Computed values

DFT-r2SCAN run on cubic ScZrAgGa intermetallic (F-43m) finished: shear modulus μ = 24 GPa, Young's modulus of elasticity = 67 GPa
r2SCAN+rVV10 run on SrNb2Se4 (Pbcm) finished: volume = 23.8 Å^3/atom
DFT-PBEsol run on cubic barium palladium silicide BaPdSi (P2_13), (110) surface finished: surface energy σ = 0.94 J m-2
DFT-r2SCAN run on Zr4As5 (R-3m) finished: magnetic moment per atom = 0.00 μ_B/atom
DFT-r2SCAN run on monoclinic silver bismuth copper oxide Ag2BiCu4O8 (C2/m) finished: enthalpy of formation = -0.62 eV per atom
DFT-r2SCAN run on orthorhombic PbUO4 (lead uranate) (Cmmm) finished: computed min. direct gap = 1.77 eV
DFT-r2SCAN run on tetragonal chalcocite (dicopper sulfide) finished: incompressibility = 103 GPa
DFT-HSE06 run on BaTe3O9 (P21/m) finished: enthalpy of formation = -1.28 eV per atom